Q: What does DFT-r2SCAN give for V2NiPd5 [I4/mmm, tetragonal] (remark: doubtful)?
A: The lowest zone-center optical phonon frequency (negative if imaginary) is 56.28 1/cm.